Computed values

Formula & Symmetry & Case & Method & Remark & Formation enthalpy [eV per atom] \\
\hline
HfTiW2Si4 & Pmmm, #47 & - & MACE-MPA-0 (machine-learned potential) & - & -0.17 \\
Ga2Al2BAs5 & R3m, #160 & - & DFT-HSE06 & doubtful: it includes the strain energy of another functional's geometry & -0.33 \\
Na2MnSiSe4 & P-4, #81 & - & mBEEF & doubtful: it includes the strain energy of another functional's geometry & -0.94 \\
LiSbF6 & Fm-3m, #225 & - & SCAN+rVV10 & - & -2.75 \\
Sc3As2Se & P63/mmc, #194 & - & DFT-HSE06 & doubtful: it includes the strain energy of another functional's geometry & -1.72 \\
Cd3SnSeTe3 & R3m, #160 & - & DFT-PBEsol & - & -0.33 \\
NbZrTi2O8 & P422, #89 & - & SevenNet-l3i5 (machine-learned potential) & - & -2.88 \\
Mg4HgS2Te3 & Cm, #8 & - & LAK & doubtful: it includes the strain energy of another functional's geometry & -0.96 \\
LaIr2AsSi & I4mm, #107 & - & DFT-r2SCAN & - & -0.96 \\
LuCu6Se8 & Fm-3m, #225 & - & PET-OMat-S (machine-learned potential) & - & -0.27 \\
Ta2Mo4C3 & C2/m, #12 & C2/m-ordered, unlike-pair fraction 39% & DFT-PBEsol & - & -0.32 \\
Ca4As2HBr & R3m, #160 & R3m-ordered, unlike-pair fraction 30% & BEEF-vdW & doubtful: it includes the strain energy of another functional's geometry & -1.12 \\
TaAs & Cmcm, #63 & - & SevenNet-0 (machine-learned potential) & - & -0.47 \\
Mn3Co4Pt & P-4m2 & - & SevenNet-0 (machine-learned potential) & - & -0.07 \\
defect chalcopyrite HgIn2Se4 & - & - & DFT-PBEsol & - & -0.43 \\
Sc2Zn5Pb & Amm2, #38 & - & MACE-MPA-0 (machine-learned potential) & doubtful: it relaxed to a cell whose proportions differ from the given one's by over 8% & -0.23 \\
AgZnCdTlS4 & Ama2, #40 & - & PET-OMat-S+D3(BJ) (machine-learned potential) & - & -0.46 \\
PbSnBi2 & I-42d & - & DFT-r2SCAN & - & 0.21 \\
Ru4Zn3Sn & I4/mmm, #139 & - & DFT-PBEsol & - & 0.09 \\
Sr3Ca3As4Bi2 & P-62m & - & DFT-PBEsol & - & -0.97 \\
Li2BeSi & F-43m, #216 & - & DFT-PBEsol & - & -0.18 \\
Zn3Cd5Se4Te4 & Cm & - & DFT-PBEsol & - & -0.45 \\
Hf3S4Te2 & P-3m1 & - & PET-OMat-S (machine-learned potential) & doubtful: it includes the strain energy of another functional's geometry & -1.31 \\
Au2In2Sn & P3m1, #156 & - & DFT-r2SCAN & - & -0.06 \\